{"formula": "CsScBr4", "sg": "P-1", "xc": "HSE06", "magnetic moment [μB per atom]": 0.0}
{"formula": "NiPd3O4", "sg": "Pmmm", "xc": "r2SCAN+U", "largest atomic moment [μB]": 1.60, "magnetisation [T]": 0.00, "size of the spin polarisation at Fermi level [%]": 0.00, "lead of parallel spins over the best other order [meV per magnetic atom]": -30.4}
{"formula": "Ba2AuP", "sg": "Fm-3m", "case": "temperature: 600, bands: hse06, carriers: holes, doping: 19", "xc": "AMSET without the carriers' screening of phonons (r2SCAN's bands fitted to HSE06's, with spin-orbit coupling)", "Seebeck coefficient with 10¹⁹ holes per cm³ at 600 K by AMSET [μV/K]": 455, "peak power factor with holes at 600 K by AMSET [μW/(cm K²)]": 79.8, "peak power factor with holes at 600 K by AMSET along the best axis [μW/(cm K²)]": 79.8, "ratio of the best axis's peak power factor with holes at 600 K by AMSET to the worst axis's at that doping": 1.0, "peak figure of merit with holes at 600 K for an assumed lattice": 1.37}
{"formula": "Li5MgZnAs3", "sg": "P3m1", "xc": "r2SCAN", "volume [Å³ per atom]": 17}
{"formula": "LuSc3Mo4C8", "sg": "P3m1", "xc": "r2SCAN", "volume [Å³ per atom]": 11}
{"formula": "Zr6Re2Os", "sg": "Cmcm", "xc": "r2SCAN", "density [g/cm³]": 10.46, "energy above competing phases [meV/atom]": 22, "cohesive energy [eV/atom]": 6.60, "states at Fermi level [per eV per atom]": 0.56}
{"formula": "W4FeB4", "sg": "Immm", "xc": "r2SCAN, with independent particles", "film's extinction coefficient k at 193 nm": 2.51, "film's refractive index n at 193 nm": 2.22, "thickness for an optical density of 3 at 193 nm [nm]": 41}
{"formula": "NaFe2Rh3O8", "sg": "P4332", "xc": "r2SCAN+U", "bulk modulus [GPa]": 195}